crystal & space group & theory & reflectance (450 nm) [%] & reflectance (550 nm) [%] & reflectance (633 nm) [%] & reflectance (650 nm) [%] \\
\hline
Al$_3$IrNi$_2$Sc$_3$ & No. 189 & DFT (r2SCAN) & 48 & 57 & 52 & 51 \\